First-principles data

At the r²SCAN+U level, cobalt(II) bromide (CoBr2) (P42/nmc) shows a density of 4.04 g/cm³. In experiments on CoBr2 (hexagonal, P-3m1), the density is 4.909 g/cm³ (298 K).
According to r2SCAN, Au2HfO5 (P1) has a density of 10.76 g/cm³, an energy above competing phases of 148 meV/atom and a cohesive energy of 4.79 eV/atom.
At the r²SCAN+U level, Ba3Mo2O7 (I4/mmm) shows a density of 6.58 g/cm³ and an energy above competing phases of -9 meV/atom.
According to r2SCAN, NdCu2O4 (C2/c) has a density of 6.86 g/cm³ and an energy above competing phases of -42 meV/atom.
At the r2SCAN level, MgMnB4 (P6/mmm) shows a density of 3.86 g/cm³, an energy above competing phases of 46 meV/atom, a cohesive energy of 5.20 eV/atom and a states at Fermi level of 0.27 per eV per atom.
At the r2SCAN level, TiNbFe4Sn2 (P4/mmm) shows a density of 8.51 g/cm³, an energy above competing phases of 58 meV/atom, a cohesive energy of 4.61 eV/atom and a states at Fermi level of 0.54 per eV per atom.
At the r²SCAN+rVV10 level, ZrV2S5 (P-1) shows a density of 3.82 g/cm³, an energy above competing phases of 75 meV/atom, a cohesive energy of 5.29 eV/atom and a states at Fermi level of 0.17 per eV per atom.
At the r²SCAN+rVV10 level, Sn3O5Te (P-1) shows a density of 6.53 g/cm³, an energy above competing phases of 43 meV/atom, a cohesive energy of 4.63 eV/atom and a states at Fermi level of 0.06 per eV per atom.